{"compound": "amorphous In-Zn oxide (In:Zn = 1:1)", "system": "O atom (bonded to 1 In and 2 Zn; 3.00 Å from the defect) at interstitial H (charge -1; as H on metal; nearest metals Zn at 1.6 Å, In at 2.0 Å, Zn at 2.4 Å, Zn at 2.7 Å and Zn at 3.1 Å)", "method": "LAK on r2SCAN geometries", "remark": "such values missed their lab check; a learned potential made the glass; usually not the lowest form at this charge; includes a lasting rearrangement of the glass; the sign means little, as η is near 1", "quadrupole coupling C_Q of ¹⁷O [MHz]": 1.49}
{"compound": "amorphous In-Ga-Zn oxide (In:Ga:Zn = 2:1:3)", "system": "O atom (bonded to 1 Ga and 3 Zn; 3.01 Å from the defect) at an O vacancy holding one H (charge +1; as H on metal; the missing O was bonded to 2 In, 1 Ga and 1 Zn; nearest metals Ga at 1.7 Å, In at 2.2 Å, In at 2.5 Å, Zn at 2.5 Å and Ga at 3.2 Å)", "method": "HSE06 on r2SCAN geometries", "remark": "such values missed their lab check; a learned potential made the glass", "quadrupole coupling C_Q of ¹⁷O [MHz]": -3.54}